Computed values

When c-CH₂CH₂CH₂CH₂CH₂CH/Ir(100) is calculated with rev-vdW-DF2 (remark: this method missed its lab check), the formation energy w.r.t. CH₄(g) + H₂(g) is 3.39 eV.